DFT results

[r2SCAN+D3(BJ)-ATM] scheelite scandium orthovanadate, La replacing vanadium, 1 out of 8: net magnetic moment of the simulation cell (spin only) = 2 μ_B, largest single-site spin moment (m_max) = 0.301 μ_B
[r²SCAN] Ba3LaO4 (010) surface in Pmn2_1, t_film = 7.6 Å: electronic density of states near the Fermi level (within about 0.2 eV) = 0.278 states/eV per atom
[LDA] ZrMnGe2 (100) surface in P4/nmm, t_film = 11.2 Å: net spin moment = 0.66 Bohr magnetons per atom
[GGA-PBEsol] Zr3Fe in P4/mmm: frequency of the lowest Γ-point optical mode (negative values denote imaginary frequencies) = 93.39 cm⁻¹
[HSE] RhNi2Zn3 in P4/mmm, (101) surface, 5.5 Å film (remark: doubtful: it includes the strain energy of another functional's geometry): surface energy per unit area = 2.01 J m-2
[GGA-PBEsol] Sc5MoN6 in C2/m, (010) surface, 4.7 Å film (remark: doubtful): work function φ = 2.47 eV
[r²SCAN] RuIr6Ga in P4/mmm, Zn replacing Ga, 1 out of 4: substitution energy E_sub = 0.42 eV
[vdW-DF-C09] Sc3SnCN in P-3m1, neutral Sc vacancy (next to 6 N), 36-atom supercell (remark: doubtful): electronic density of states near the Fermi level (within about 0.4 eV) = 0.342 states/eV per atom
[HSE] aluminium nitride in R3m, As replacing N (site 2 of 5), 1 out of 35: calculated largest energy gap near the Fermi level = 4.019 eV, calculated gap between the highest occupied and lowest unoccupied levels = 4.019 eV [experiment: undoped AlN (wurtzite, P63mc): band gap 6.02 eV (298 K)]
[r²SCAN] BaSrSb2O7 in Amm2 (remark: doubtful: the cell and its end members may not have kept one structure): E_mix (ref. Sr2Sb2O7 and Ba2Sb2O7, both Cmcm) = 6.174 meV per atom
[HSE] Ru5Rh (010) surface in Cm, t_film = 8.1 Å: electronic density of states near the Fermi level (within about 0.2 eV) = 0.949 states/eV per atom
[optB88-vdW] B4P2AsSb (010) surface in Cm, t_film = 8.4 Å (remark: doubtful: it includes the strain energy of another functional's geometry): surface energy per unit area = 1.57 J m-2